Computed values

crystal, symmetry, system, method, remark, result
Si, -, "Bi_Si-Te_Si complex, net spin 1 μB at charge +2 and 0 μB at charge +1", HSE06, one charge is never the lowest (negative U); it has rearranged away from the named sites; the pair isn't bound at some charges; one vibration describes it poorly; such values missed their lab check, "HR factor, q = +2, starting at the q = +1 geometry 61; ħω_eff, charge state q = +2, along the +2/+1 configuration coordinate 6 meV; HR factor, q = +1, starting at the q = +2 geometry 52; ħω_eff, charge state q = +1, along the +2/+1 configuration coordinate 10 meV; emission FWHM at 0 K for electron capture in charge state +2 0.09 eV"
2H-WS2, "P63/mmc, No. 194", "point defect H_i, net spin 0 μB at charge +1 and 1 μB at charge 0, in a metastable form at charge +1", DD-r²SCAN, one vibration describes it poorly; such values missed their lab check, "HR factor, q = +1, starting at the q = 0 geometry 10; ħω_eff, charge state q = +1, along the +1/0 configuration coordinate 61 meV; ħω_eff, charge state q = 0, along the +1/0 configuration coordinate 61 meV"
beta-Ga2O3, -, "C_O-H_i complex, on the O site with 3 Ga neighbours at a mean 1.91 Å, net spin 0 μB at charge +3 and 1 μB at charge +2, in a metastable form at charge +3", r2SCAN, it has rearranged away from the named sites; one charge is never the lowest (negative U); one vibration describes it poorly; such values missed their lab check, "HR factor, q = +3, starting at the q = +2 geometry 26; ħω_eff, charge state q = +3, along the +3/+2 configuration coordinate 80 meV; ħω_eff, charge state q = +2, along the +3/+2 configuration coordinate 47 meV"
zinc-blende ZnS, F-43m, "vacancy of S, net spin 1 μB at charge +1 and 0 μB at charge 0", HSE06, one charge is never the lowest (negative U); one vibration describes it poorly; such values missed their lab check, "HR factor, q = +1, starting at the q = 0 geometry 130; ħω_eff, charge state q = +1, along the +1/0 configuration coordinate 9 meV; HR factor, q = 0, starting at the q = +1 geometry 86; ħω_eff, charge state q = 0, along the +1/0 configuration coordinate 14 meV; emission FWHM at 0 K for electron capture in charge state +1 0.25 eV"
α-Al2O3, R-3c, "Mg on Al's site next to interstitial H, net spin 0 μB at charge 0 and 1 μB at charge -1, in a metastable form at charge 0", HISS, one charge is never the lowest (negative U); one vibration describes it poorly; such values missed their lab check, "HR factor, q = 0, starting at the q = -1 geometry 29; ħω_eff, charge state q = 0, along the 0/-1 configuration coordinate 167 meV; ħω_eff, charge state q = -1, along the 0/-1 configuration coordinate 72 meV"
α-quartz SiO2, "P3221, No. 154", "point defect B_i, net spin 1 μB at charge 0 and 0 μB at charge -1, in a metastable form at charge 0", DD-r²SCAN, one charge is never the lowest (negative U); one vibration describes it poorly; such values missed their lab check, "HR factor, q = 0, starting at the q = -1 geometry 42; ħω_eff, charge state q = 0, along the 0/-1 configuration coordinate 35 meV; HR factor, q = -1, starting at the q = 0 geometry 44; ħω_eff, charge state q = -1, along the 0/-1 configuration coordinate 45 meV; FWHM at 0 K of the luminescence from hole capture by a centre of charge -1 0.59 eV"
cubic CaF2, "Fm-3m, No. 225", "point defect H_i, net spin 0 μB at charge +1 and 1 μB at charge 0", DD-r²SCAN, one charge is never the lowest (negative U); one vibration describes it poorly; from an extrapolated curve; such values missed their lab check, "HR factor, q = 0, starting at the q = +1 geometry 170"
β-Si3N4, P63/m, "Al on Si's site next to interstitial H, net spin 0 μB at charge 0 and 1 μB at charge -1, in a metastable form at charge 0", r2SCAN, a lower electronic state was found; one charge is never the lowest (negative U); one vibration describes it poorly; such values missed their lab check, "HR factor, q = 0, starting at the q = -1 geometry 14; ħω_eff, charge state q = 0, along the 0/-1 configuration coordinate 323 meV; ħω_eff, charge state q = -1, along the 0/-1 configuration coordinate 59 meV"
monoclinic InGaZnO4, "P2/m, No. 10", "Al_Ga-O_i complex, with its cations ordered, net spin 0 μB at charge +2 and 1 μB at charge +1", DD-r²SCAN, one vibration describes it poorly; from an extrapolated curve; such values missed their lab check, "HR factor, q = +2, starting at the q = +1 geometry 58; HR factor, q = +1, starting at the q = +2 geometry 140"
h-BN, "P63/mmc, No. 194", "point defect Al_B, net spin 0 μB at charge 0 and 1 μB at charge -1", HISS, one charge is never the lowest (negative U); one vibration describes it poorly; from an extrapolated curve; such values missed their lab check, "HR factor, q = -1, starting at the q = 0 geometry 46"
zircon (ZrSiO4), -, "point defect N_O, net spin 1 μB at charge +4 and 2 μB at charge +3", r2SCAN, it has rearranged away from the named sites; the same atoms are lower as another defect; one charge is never the lowest (negative U); one vibration describes it poorly; from an extrapolated curve; such values missed their lab check, "HR factor, q = +4, starting at the q = +3 geometry 54"